When tetragonal Be2CuInS4 (I-42m, tetragonal) (using the Be2CuGaS4 cell parameters) is calculated with PBEsol, the ε(0) is 9.4. We ran r²SCAN on orthorhombic Cs2H2FCl3 (Fmm2, orthorhombic) (-1.2% strain applied along the [100] axis) and found that its E_strain is 0.170 meV per atom and its applied uniaxial stress (σ > 0 for tension) is -0.161 GPa. We ran LDA on orthorhombic SrCaY4Ag4Au2 (Imm2, orthorhombic) (remark: doubtful: it includes the strain energy of another functional's geometry) and found that its E_f is -0.50 eV per atom. When rhombohedral Sc2Se2Te (R-3m, rhombohedral) is calculated with r²SCAN+rVV10, the V/N is 26.4 Å³ per atom. We ran HSEsol+SOC on hexagonal InYAl (P63/mmc, hexagonal) and found that its theoretical band-gap energy is 0.00 eV. When cubic V6AlZn (Pm-3, cubic) is calculated with PBEsol+SOC, the average DOS within approximately ±0.2 eV of the Fermi level is 1.877 states/eV per atom. When FrTl2NbS4 (I-42m) is calculated with PET-MAD-S 1.6+D3(BJ) (machine-learned potential) (remark: without LO-TO splitting), the highest optical phonon frequency at Γ is 419 cm⁻¹. We ran PBEsol on trigonal YSc3C2Se2 (P3m1, trigonal) and found that its lowest optical phonon frequency at Γ (imaginary shown as negative) is 94.15 cm⁻¹. When NiPt2Au9 (C2/m) (+1.5% biaxial strain in the (001) plane) is calculated with EAM (force field), the V/N is 16.3 Å³ per atom. When Zn2SnSiAs4 (I-42m) (-0.8% biaxial strain in the (001) plane) is calculated with PBEsol, the E_strain is 0.933 meV per atom and the average in-plane stress (tensile positive) is -0.827 GPa. When CsCdSbCl6 (P312) is calculated with r²SCAN, the theoretical direct band gap is 3.862 eV. When tetragonal Mo3Si2 (P4/mbm, tetragonal) is calculated with rMS-RPBEl, the V/N is 14.3 Å³ per atom. We ran HSE06 on tetragonal Rh6CuNiAl4 (I4/mmm, tetragonal) and found that its V/N is 13.0 Å³ per atom. When orthorhombic ordered La2Se1.5S1.5 (Pmc21, orthorhombic) is calculated with r²SCAN, the E_f is -2.44 eV per atom. When rhombohedral BaSbO3 (R3, rhombohedral) (using the BaBiO3 cell parameters) is calculated with HSE06, the lowest optical phonon frequency at Γ (imaginary shown as negative) is -116.7 cm⁻¹. We ran PBEsol on B2NP (I-42d) and found that its bulk elastic modulus is 243 GPa. We ran HSE06 on Hf2CS MAX phase (P63/mmc, hexagonal) (remark: doubtful: it includes the strain energy of another functional's geometry) and found that its E_f is -1.47 eV per atom. We ran PBEsol on trigonal CsCaSbCl6 (P312, trigonal) and found that its C33 is 12.45 GPa, its C44 is 5.62 GPa, its isotropic Poisson ratio (VRH) is 0.348, its polycrystalline longitudinal sound velocity is 2.679 km/s, its polycrystalline transverse sound velocity is 1.292 km/s and its Θ_D (elastic) is 131.2 K. We ran HSEsol on B2PSb (R3m) (+1.5% biaxial strain in the (0001) plane) and found that its theoretical band-gap energy is 1.02 eV. We ran PBEsol+D3(BJ) on cubic Mg6PbO8 (Fm-3m, cubic) and found that its theoretical direct band gap is 2.331 eV. We ran M06-HF on tetragonal AgAlSiS4 (I-4, tetragonal) (+1% equibiaxial strain in (001), other strain components zero) and found that its theoretical direct band gap is 9.223 eV. We ran PBEsol on Ti4NiAg (Cmmm) (on the lattice of Ti4PdAg) and found that its lowest optical phonon frequency at Γ (imaginary shown as negative) is -99.84 cm⁻¹. When tetragonal Mo2PtRh (I4/mmm, tetragonal) is calculated with r²SCAN, the theoretical band-gap energy is 0.00 eV. We ran vdW-DF-cx on Zr4Ti4Si3Ge (I4mm) (remark: doubtful: it includes the strain energy of another functional's geometry) and found that its E_f is -0.82 eV per atom. When cubic IrRu3 (Pm-3m, cubic) is calculated with RPA@r²SCAN, the E_f is 0.00 eV per atom. We ran PBEsol on Mg7Se6Te (R3m) and found that its lowest optical phonon frequency at Γ (imaginary shown as negative) is 22.75 cm⁻¹, its one-third of the trace of the high-frequency dielectric tensor is 4.930 and its direction-averaged n(0) is 2.220. When tetragonal SrFI (P4/nmm, tetragonal) is calculated with HSE06, the theoretical direct band gap is 5.524 eV. We ran BLYP on tetragonal SrLa2InN (P4/mmm, tetragonal) and found that its V/N is 29.4 Å³ per atom. When tetragonal PtZnC4N4 (P42/mcm, tetragonal) is calculated with HSE06, the lowest optical phonon frequency at Γ (imaginary shown as negative) is 40.99 cm⁻¹. When rhombohedral MnHfO3 (R-3, rhombohedral) is calculated with PBEsol, the Voigt–Reuss–Hill shear modulus is 45.97 GPa, the E_VRH is 125.7 GPa, the largest local magnetic moment (spin contribution) is 4.196 Bohr magnetons, the isotropic Poisson ratio (VRH) is 0.367 and the polycrystalline longitudinal sound velocity is 5.274 km/s. We ran PBEsol on tetragonal NiRu (P4/mmm, tetragonal) (using the NiPt cell parameters) and found that its net magnetization is 0.00 μB/atom. When CsKAu2Se2 (Amm2) is calculated with optB88-vdW, the theoretical band-gap energy is 1.67 eV.